1. Ga8N2As3PSb2 (C2): DFT (PBEsol) m_e* 0.04 m_e
2. (11-20)-oriented AlLuMgO₄ surface (R3m, No. 160), thickness t = 6.7 Å: HISS (remark: doubtful: it includes the strain energy of another functional's geometry) surface energy per unit area 1.23 J m⁻²